Simulation summary

crystal & theory & remark & result & observed \\
\hline
InP0.9375Sb0.0625/In0.6875Al0.3125As on In0.75Al0.25As(001) & HSE06 + spin-orbit coupling & - & conduction-band edge of In$_{0.6875}$Al$_{0.3125}$As above that of InP$_{0.9375}$Sb$_{0.0625}$ 0.00555 eV; valence-band edge of InP$_{0.9375}$Sb$_{0.0625}$ above that of In$_{0.6875}$Al$_{0.3125}$As -0.104 eV; computed band gap E$_{g}$ of InP$_{0.9375}$Sb$_{0.0625}$ 1.04 eV; computed band gap E$_{g}$ of In$_{0.6875}$Al$_{0.3125}$As 0.938 eV & - \\
junction between Zn$_{0.5}$Cd$_{0.5}$Se and Cd$_{0.375}$Mg$_{0.625}$S$_{0.1875}$Se$_{0.8125}$, strained to InP (001) & HSE06 + spin-orbit coupling & - & conduction-band edge of Cd$_{0.375}$Mg$_{0.625}$S$_{0.1875}$Se$_{0.8125}$ above that of Zn$_{0.5}$Cd$_{0.5}$Se 0.398 eV; valence-band edge of Zn$_{0.5}$Cd$_{0.5}$Se above that of Cd$_{0.375}$Mg$_{0.625}$S$_{0.1875}$Se$_{0.8125}$ 0.526 eV; computed band gap E$_{g}$ of Zn$_{0.5}$Cd$_{0.5}$Se 1.75 eV; computed band gap E$_{g}$ of Cd$_{0.375}$Mg$_{0.625}$S$_{0.1875}$Se$_{0.8125}$ 2.67 eV & - \\
Cd0.125Mg0.875S0.625Se0.375/In0.625Al0.375As0.5625P0.4375 on InP(110) & HSE06 + spin-orbit coupling & this method failed a lab check: barrier for electrons & conduction-band edge of In$_{0.625}$Al$_{0.375}$As$_{0.5625}$P$_{0.4375}$ above that of Cd$_{0.125}$Mg$_{0.875}$S$_{0.625}$Se$_{0.375}$ -0.263 eV & - \\
junction between In$_{0.125}$Al$_{0.0625}$Ga$_{0.8125}$Sb and In$_{0.625}$Al$_{0.375}$Sb, strained to In$_{0.375}$Al$_{0.625}$Sb (001) & HSE06 + spin-orbit coupling & - & conduction-band edge of In$_{0.625}$Al$_{0.375}$Sb above that of In$_{0.125}$Al$_{0.0625}$Ga$_{0.8125}$Sb 0.407 eV; valence-band edge of In$_{0.125}$Al$_{0.0625}$Ga$_{0.8125}$Sb above that of In$_{0.625}$Al$_{0.375}$Sb 0.165 eV; computed band gap E$_{g}$ of In$_{0.125}$Al$_{0.0625}$Ga$_{0.8125}$Sb 0.223 eV; computed band gap E$_{g}$ of In$_{0.625}$Al$_{0.375}$Sb 0.795 eV & - \\
junction between LaScO$_{3}$ and BaTiO$_{3}$, strained to CaSnO$_{3}$ (001) & a dielectric-dependent hybrid + spin-orbit coupling & this method failed a lab check: barrier for electrons & conduction-band edge of BaTiO$_{3}$ above that of LaScO$_{3}$ -2.81 eV & - \\
junction between BaTiO$_{3}$ and SrSnO$_{3}$, strained to KTaO$_{3}$ (001) & a dielectric-dependent hybrid + spin-orbit coupling & this method failed a lab check: barrier for electrons & conduction-band edge of SrSnO$_{3}$ above that of BaTiO$_{3}$ 0.381 eV & - \\
junction between ZnSe and Hg$_{0.0625}$Zn$_{0.9375}$Se, strained to GaAs (001) & HSE06 + spin-orbit coupling & - & conduction-band edge of Hg$_{0.0625}$Zn$_{0.9375}$Se above that of ZnSe -0.170 eV; valence-band edge of ZnSe above that of Hg$_{0.0625}$Zn$_{0.9375}$Se -0.0750 eV; computed band gap E$_{g}$ of ZnSe 2.32 eV; computed band gap E$_{g}$ of Hg$_{0.0625}$Zn$_{0.9375}$Se 2.07 eV & - \\
junction between In$_{0.75}$Al$_{0.25}$P and In$_{0.75}$Ga$_{0.25}$P, strained to AlP$_{0.5625}$Sb$_{0.4375}$ (001) & HSE06 + spin-orbit coupling & - & conduction-band edge of In$_{0.75}$Ga$_{0.25}$P above that of In$_{0.75}$Al$_{0.25}$P -0.286 eV; valence-band edge of In$_{0.75}$Al$_{0.25}$P above that of In$_{0.75}$Ga$_{0.25}$P -0.113 eV; computed band gap E$_{g}$ of In$_{0.75}$Al$_{0.25}$P 1.97 eV; computed band gap E$_{g}$ of In$_{0.75}$Ga$_{0.25}$P 1.57 eV & - \\
junction between In$_{0.8125}$Ga$_{0.1875}$As$_{0.9375}$Sb$_{0.0625}$ and In$_{0.6875}$Al$_{0.25}$Ga$_{0.0625}$As, strained to InP (001) & HSE06 + spin-orbit coupling & - & conduction-band edge of In$_{0.6875}$Al$_{0.25}$Ga$_{0.0625}$As above that of In$_{0.8125}$Ga$_{0.1875}$As$_{0.9375}$Sb$_{0.0625}$ 0.306 eV; valence-band edge of In$_{0.8125}$Ga$_{0.1875}$As$_{0.9375}$Sb$_{0.0625}$ above that of In$_{0.6875}$Al$_{0.25}$Ga$_{0.0625}$As 0.262 eV; computed band gap E$_{g}$ of In$_{0.8125}$Ga$_{0.1875}$As$_{0.9375}$Sb$_{0.0625}$ 0.343 eV; computed band gap E$_{g}$ of In$_{0.6875}$Al$_{0.25}$Ga$_{0.0625}$As 0.911 eV & - \\
junction between GaAs$_{0.75}$Sb$_{0.25}$ and AlAs, strained to GaAs (001) & HSE06 + spin-orbit coupling & - & conduction-band edge of AlAs above that of GaAs$_{0.75}$Sb$_{0.25}$ 0.0470 eV; valence-band edge of GaAs$_{0.75}$Sb$_{0.25}$ above that of AlAs 0.983 eV; computed band gap E$_{g}$ of GaAs$_{0.75}$Sb$_{0.25}$ 0.941 eV; computed band gap E$_{g}$ of AlAs 1.97 eV & - \\
LaGaO3/CaHf0.75Ti0.25O3 on SrTiO3(001) & a dielectric-dependent hybrid + spin-orbit coupling & this method failed a lab check: barrier for electrons & conduction-band edge of CaHf$_{0.75}$Ti$_{0.25}$O$_{3}$ above that of LaGaO$_{3}$ -0.753 eV & - \\
junction between Ge$_{0.9375}$Sn$_{0.0625}$ and In$_{0.125}$Ga$_{0.875}$As, strained to GaAs (110) & HSE06 + spin-orbit coupling & this method failed a lab check: barrier for electrons & conduction-band edge of In$_{0.125}$Ga$_{0.875}$As above that of Ge$_{0.9375}$Sn$_{0.0625}$ -0.0136 eV & - \\
junction between In$_{0.5}$Al$_{0.5}$As$_{0.9375}$Sb$_{0.0625}$ and In$_{0.5}$Al$_{0.5}$As$_{0.75}$Sb$_{0.25}$, strained to InP (001) & HSE06 + spin-orbit coupling & - & conduction-band edge of In$_{0.5}$Al$_{0.5}$As$_{0.75}$Sb$_{0.25}$ above that of In$_{0.5}$Al$_{0.5}$As$_{0.9375}$Sb$_{0.0625}$ 0.112 eV; valence-band edge of In$_{0.5}$Al$_{0.5}$As$_{0.9375}$Sb$_{0.0625}$ above that of In$_{0.5}$Al$_{0.5}$As$_{0.75}$Sb$_{0.25}$ -0.256 eV; computed band gap E$_{g}$ of In$_{0.5}$Al$_{0.5}$As$_{0.9375}$Sb$_{0.0625}$ 1.27 eV; computed band gap E$_{g}$ of In$_{0.5}$Al$_{0.5}$As$_{0.75}$Sb$_{0.25}$ 1.12 eV & - \\
junction between In$_{0.75}$Ga$_{0.25}$As$_{0.4375}$P$_{0.5625}$ and In$_{0.75}$Ga$_{0.25}$As$_{0.6875}$P$_{0.3125}$, strained to InP (001) & HSE06 + spin-orbit coupling & - & conduction-band edge of In$_{0.75}$Ga$_{0.25}$As$_{0.6875}$P$_{0.3125}$ above that of In$_{0.75}$Ga$_{0.25}$As$_{0.4375}$P$_{0.5625}$ -0.119 eV; valence-band edge of In$_{0.75}$Ga$_{0.25}$As$_{0.4375}$P$_{0.5625}$ above that of In$_{0.75}$Ga$_{0.25}$As$_{0.6875}$P$_{0.3125}$ -0.124 eV; computed band gap E$_{g}$ of In$_{0.75}$Ga$_{0.25}$As$_{0.4375}$P$_{0.5625}$ 0.999 eV; computed band gap E$_{g}$ of In$_{0.75}$Ga$_{0.25}$As$_{0.6875}$P$_{0.3125}$ 0.756 eV & - \\
junction between Al$_{0.625}$Ga$_{0.375}$As and In$_{0.625}$Al$_{0.375}$P, strained to GaAs (001) & HSE06 + spin-orbit coupling & - & conduction-band edge of In$_{0.625}$Al$_{0.375}$P above that of Al$_{0.625}$Ga$_{0.375}$As -0.0644 eV; valence-band edge of Al$_{0.625}$Ga$_{0.375}$As above that of In$_{0.625}$Al$_{0.375}$P 0.295 eV; computed band gap E$_{g}$ of Al$_{0.625}$Ga$_{0.375}$As 1.95 eV; computed band gap E$_{g}$ of In$_{0.625}$Al$_{0.375}$P 2.19 eV & - \\
junction between Zn$_{0.0625}$Cd$_{0.9375}$Se and Hg$_{0.1875}$Cd$_{0.0625}$Mg$_{0.75}$Se, strained to Zn$_{0.125}$Cd$_{0.875}$Se (001) & HSE06 + spin-orbit coupling & - & conduction-band edge of Hg$_{0.1875}$Cd$_{0.0625}$Mg$_{0.75}$Se above that of Zn$_{0.0625}$Cd$_{0.9375}$Se 0.482 eV; valence-band edge of Zn$_{0.0625}$Cd$_{0.9375}$Se above that of Hg$_{0.1875}$Cd$_{0.0625}$Mg$_{0.75}$Se 0.393 eV; computed band gap E$_{g}$ of Zn$_{0.0625}$Cd$_{0.9375}$Se 1.41 eV; computed band gap E$_{g}$ of Hg$_{0.1875}$Cd$_{0.0625}$Mg$_{0.75}$Se 2.28 eV & - \\
In0.125Ga0.875P/AlP0.8125Sb0.1875 on AlAs0.125P0.875(110) & HSE06 + spin-orbit coupling & - & conduction-band edge of AlP$_{0.8125}$Sb$_{0.1875}$ above that of In$_{0.125}$Ga$_{0.875}$P -0.694 eV; valence-band edge of In$_{0.125}$Ga$_{0.875}$P above that of AlP$_{0.8125}$Sb$_{0.1875}$ -0.166 eV; computed band gap E$_{g}$ of In$_{0.125}$Ga$_{0.875}$P 2.19 eV; computed band gap E$_{g}$ of AlP$_{0.8125}$Sb$_{0.1875}$ 1.33 eV & - \\
junction between In$_{0.625}$Ga$_{0.375}$As$_{0.125}$P$_{0.875}$ and In$_{0.5}$Al$_{0.375}$Ga$_{0.125}$As, strained to In$_{0.625}$Al$_{0.375}$As (001) & HSE06 + spin-orbit coupling & - & conduction-band edge of In$_{0.5}$Al$_{0.375}$Ga$_{0.125}$As above that of In$_{0.625}$Ga$_{0.375}$As$_{0.125}$P$_{0.875}$ 0.0180 eV; valence-band edge of In$_{0.625}$Ga$_{0.375}$As$_{0.125}$P$_{0.875}$ above that of In$_{0.5}$Al$_{0.375}$Ga$_{0.125}$As -0.0344 eV; computed band gap E$_{g}$ of In$_{0.625}$Ga$_{0.375}$As$_{0.125}$P$_{0.875}$ 1.13 eV; computed band gap E$_{g}$ of In$_{0.5}$Al$_{0.375}$Ga$_{0.125}$As 1.12 eV & - \\
GaAs/Zn0.5625Mg0.4375Se on Ge(110) & HSE06 + spin-orbit coupling & this method failed a lab check: barrier for electrons & conduction-band edge of Zn$_{0.5625}$Mg$_{0.4375}$Se above that of GaAs 0.178 eV & - \\
junction between Al$_{0.875}$Ga$_{0.125}$As and Al$_{0.875}$Ga$_{0.125}$As$_{0.6875}$Sb$_{0.3125}$, strained to In$_{0.1875}$Ga$_{0.8125}$As (001) & HSE06 + spin-orbit coupling & - & conduction-band edge of Al$_{0.875}$Ga$_{0.125}$As$_{0.6875}$Sb$_{0.3125}$ above that of Al$_{0.875}$Ga$_{0.125}$As 0.0698 eV; valence-band edge of Al$_{0.875}$Ga$_{0.125}$As above that of Al$_{0.875}$Ga$_{0.125}$As$_{0.6875}$Sb$_{0.3125}$ -0.477 eV; computed band gap E$_{g}$ of Al$_{0.875}$Ga$_{0.125}$As 1.88 eV; computed band gap E$_{g}$ of Al$_{0.875}$Ga$_{0.125}$As$_{0.6875}$Sb$_{0.3125}$ 1.47 eV & - \\
junction between CdS$_{0.875}$Te$_{0.125}$ and Zn$_{0.75}$Cd$_{0.25}$Se$_{0.875}$Te$_{0.125}$, strained to InP (001) & HSE06 + spin-orbit coupling & - & conduction-band edge of Zn$_{0.75}$Cd$_{0.25}$Se$_{0.875}$Te$_{0.125}$ above that of CdS$_{0.875}$Te$_{0.125}$ 0.414 eV; valence-band edge of CdS$_{0.875}$Te$_{0.125}$ above that of Zn$_{0.75}$Cd$_{0.25}$Se$_{0.875}$Te$_{0.125}$ -0.338 eV; computed band gap E$_{g}$ of CdS$_{0.875}$Te$_{0.125}$ 1.63 eV; computed band gap E$_{g}$ of Zn$_{0.75}$Cd$_{0.25}$Se$_{0.875}$Te$_{0.125}$ 1.70 eV & - \\
junction between NaTaO$_{3}$ and La$_{0.5}$Y$_{0.5}$Al$_{0.75}$Sc$_{0.25}$O$_{3}$, strained to SrTiO$_{3}$ (001) & a dielectric-dependent hybrid + spin-orbit coupling & this method failed a lab check: barrier for electrons & conduction-band edge of La$_{0.5}$Y$_{0.5}$Al$_{0.75}$Sc$_{0.25}$O$_{3}$ above that of NaTaO$_{3}$ 2.58 eV & - \\
GaAs/ZnSe on GaAs(110) & HSE06 + spin-orbit coupling & this method failed a lab check: barrier for electrons & conduction-band edge of ZnSe above that of GaAs 0.0679 eV & the interface of GaAs with ZnSe: conduction band offset = 0.05 eV (ZnSe's edge is the higher, (100) face, crystalline ZnSe on GaAs(100), photoemission) \\
Si0.71875Ge0.28125/Si on Si0.75Ge0.25(001) & HSE06 + spin-orbit coupling & - & conduction-band edge of Si above that of Si$_{0.71875}$Ge$_{0.28125}$ -0.229 eV; valence-band edge of Si$_{0.71875}$Ge$_{0.28125}$ above that of Si 0.174 eV; computed band gap E$_{g}$ of Si$_{0.71875}$Ge$_{0.28125}$ 1.02 eV; computed band gap E$_{g}$ of Si 0.961 eV & - \\